Cu$_2$Mg$_2$Ba (space group C2/m, no. 12)
functional: r2SCAN
elastic constant (C46): -4.2 GPa

CoTi$_{10}$As$_5$ (space group I422, no. 97)
functional: r2SCAN
elastic constant (C11): 299 GPa
elastic constant (C12): 108 GPa
elastic constant (C13): 74.8 GPa
elastic constant (C33): 235 GPa
elastic constant (C44): 56.4 GPa
elastic constant (C66): 116 GPa

NiNb$_2$Si$_2$ (space group C2/m, no. 12)
functional: r2SCAN
elastic constant (C11): 345 GPa
elastic constant (C12): 163 GPa
elastic constant (C13): 125 GPa
elastic constant (C22): 324 GPa
elastic constant (C23): 149 GPa
elastic constant (C33): 379 GPa

ZrBiGe$_2$O$_8$ (space group I$\bar{4}$m2, no. 119)
functional: r2SCAN
elastic constant (C11): 304 GPa
elastic constant (C12): 65.4 GPa
elastic constant (C13): 124 GPa
elastic constant (C33): 376 GPa
elastic constant (C44): 73.3 GPa
elastic constant (C66): 30.0 GPa

Rb2HgCdSb2 (space group P-6m2)
functional: r2SCAN+rVV10
elastic constant (C11): 73.6 GPa
elastic constant (C12): 29.3 GPa
elastic constant (C13): 9.5 GPa
elastic constant (C33): 25.2 GPa
elastic constant (C44): 12.3 GPa

Sr2Ag3Sn (space group Cm)
functional: r2SCAN
elastic constant (C46): 2.6 GPa

Zr2PtZn (space group Amm2)
functional: r2SCAN
elastic constant (C44): 21.1 GPa
elastic constant (C55): 79.3 GPa
elastic constant (C66): 89.6 GPa

Sc$_4$P$_3$S (space group Cmmm, no. 65)
functional: r2SCAN
elastic constant (C44): 61.6 GPa
elastic constant (C55): 97.3 GPa
elastic constant (C66): 61.5 GPa

CuMgPt2O6 (space group Cmmm)
functional: r2SCAN
elastic constant (C44): 18.0 GPa
elastic constant (C55): 57.9 GPa
elastic constant (C66): 76.0 GPa

Ti$_{20}$Si$_{12}$C (space group P2/m, no. 10)
functional: r2SCAN
elastic constant (C11): 285 GPa
elastic constant (C12): 62.8 GPa
elastic constant (C13): 63.9 GPa
elastic constant (C22): 320 GPa
elastic constant (C23): 109 GPa
elastic constant (C33): 322 GPa

YPd2In2 (space group P21/m)
functional: r2SCAN
elastic constant (C46): -0.9 GPa

La2Cu3ZnAl4 (space group P-4m2)
functional: r2SCAN
elastic constant (C11): 164 GPa
elastic constant (C12): 30.4 GPa
elastic constant (C13): 68.1 GPa
elastic constant (C33): 121 GPa
elastic constant (C44): 52.3 GPa
elastic constant (C66): 39.2 GPa

C$_{19}$H$_{12}$CoN$_4$O$_4$ (space group Cc, no. 9)
functional: r2SCAN+rVV10
elastic constant (C11): 105 GPa
elastic constant (C12): 12.0 GPa
elastic constant (C13): 0.3 GPa
elastic constant (C22): 50.9 GPa
elastic constant (C23): 11.4 GPa
elastic constant (C33): 19.5 GPa

Bi2S6O21 (space group P-1)
functional: r2SCAN
elastic constant (C24): -5.0 GPa
elastic constant (C25): -5.3 GPa
elastic constant (C26): 3.8 GPa
elastic constant (C34): -3.2 GPa
elastic constant (C35): -5.6 GPa
elastic constant (C36): -5.0 GPa

Sr$_2$LiNH$_2$ (space group Pnma, no. 62)
functional: r2SCAN
elastic constant (C11): 87.8 GPa
elastic constant (C12): 18.5 GPa
elastic constant (C13): 12.2 GPa
elastic constant (C22): 102 GPa
elastic constant (C23): 32.1 GPa
elastic constant (C33): 38.2 GPa

AlZn$_3$ (space group C2/m, no. 12)
functional: r2SCAN
elastic constant (C44): 17.9 GPa
elastic constant (C55): 31.9 GPa
elastic constant (C66): 48.1 GPa
elastic constant (C15): -15.9 GPa
elastic constant (C25): -16.7 GPa
elastic constant (C35): 23.9 GPa

PtLa$_6$P$_2$Se$_3$ (space group C2/m, no. 12)
functional: r2SCAN+rVV10
elastic constant (C46): -8.0 GPa

Ca3IrCu (space group Pmmn)
functional: r2SCAN
elastic constant (C44): 6.8 GPa
elastic constant (C55): 24.2 GPa
elastic constant (C66): 38.1 GPa

Ti$_2$AlO$_5$ (space group Cmcm, no. 63)
functional: r2SCAN+U
elastic constant (C44): 79.8 GPa
elastic constant (C55): 107 GPa
elastic constant (C66): 48.7 GPa

Ni$_3$As$_2$ (trinickel diarsenide) (space group Ibam, no. 72)
functional: r2SCAN
elastic constant (C44): 29.9 GPa
elastic constant (C55): 50.4 GPa
elastic constant (C66): 80.2 GPa

Pd$_{12}$BaSi$_6$ (space group R$\bar{3}$m, no. 166)
functional: r2SCAN
elastic constant (C11): 190 GPa
elastic constant (C12): 106 GPa
elastic constant (C13): 83.4 GPa
elastic constant (C33): 147 GPa
elastic constant (C44): 41.6 GPa
elastic constant (C14): -9.2 GPa

Sr7V4Te12O41 (space group P-1)
functional: r2SCAN
elastic constant (C24): -11.0 GPa
elastic constant (C25): -5.7 GPa
elastic constant (C26): 1.4 GPa
elastic constant (C34): -5.8 GPa
elastic constant (C35): -3.2 GPa
elastic constant (C36): -1.3 GPa

Mn(HSO4)2·H2O (space group P21/c)
functional: r2SCAN+U+rVV10
elastic constant (C46): 8.1 GPa

Sn$_4$Sr$_5$ (space group C2/m, no. 12)
functional: r2SCAN
elastic constant (C11): 48.9 GPa
elastic constant (C12): 22.2 GPa
elastic constant (C13): 21.8 GPa
elastic constant (C22): 69.0 GPa
elastic constant (C23): 18.6 GPa
elastic constant (C33): 57.6 GPa

Yb-124 (Cu$_4$YbBa$_2$O$_8$)
functional: r2SCAN
elastic constant (C44): 17.2 GPa
elastic constant (C55): 83.9 GPa
elastic constant (C66): 58.2 GPa

VTa$_2$Sb (space group Ama2, no. 40)
functional: r2SCAN
elastic constant (C11): 360 GPa
elastic constant (C12): 106 GPa
elastic constant (C13): 103 GPa
elastic constant (C22): 313 GPa
elastic constant (C23): 167 GPa
elastic constant (C33): 309 GPa

Ag$_2$PdBa$_2$ (space group C2/m, no. 12)
functional: r2SCAN
elastic constant (C46): 0.4 GPa

Zn$_8$PdNi$_2$ (space group C2/m, no. 12)
functional: r2SCAN
elastic constant (C11): 188 GPa
elastic constant (C12): 122 GPa
elastic constant (C13): 72.4 GPa
elastic constant (C22): 170 GPa
elastic constant (C23): 107 GPa
elastic constant (C33): 221 GPa

Ga$_4$CuMnSc$_2$ (space group Amm2, no. 38)
functional: r2SCAN
elastic constant (C11): 168 GPa
elastic constant (C12): 86.4 GPa
elastic constant (C13): 49.0 GPa
elastic constant (C22): 175 GPa
elastic constant (C23): 43.6 GPa
elastic constant (C33): 163 GPa

Sn$_2$CuCoZr$_2$ (space group P3m1, no. 156)
functional: r2SCAN
elastic constant (C11): 209 GPa
elastic constant (C12): 81.8 GPa
elastic constant (C13): 74.4 GPa
elastic constant (C33): 165 GPa
elastic constant (C44): 85.7 GPa
elastic constant (C14): 4.8 GPa

C$_{30}$H$_{34}$Co$_2$N$_4$O$_8$ (space group P$\bar{1}$, no. 2)
functional: r2SCAN+rVV10
elastic constant (C45): -0.4 GPa
elastic constant (C46): 0.1 GPa
elastic constant (C56): 4.1 GPa

Zn$_8$Ag$_3$Y$_3$ (space group Immm, no. 71)
functional: r2SCAN
elastic constant (C44): 40.6 GPa
elastic constant (C55): 28.2 GPa
elastic constant (C66): 49.9 GPa